Computed values

[rev-vdW-DF2] loss of one H atom from adsorbed BH₂ to the Mo(111) surface, leaving BH* and H*: B-H distance in the transition state (breaking bond) = 1.82 Å, magnitude of the transition state's imaginary frequency (rigid slab) = 560 cm-1, net Bader charge on the adsorbate in the transition state = -0.96 e, zero-point correction to the forward barrier = -0.09 eV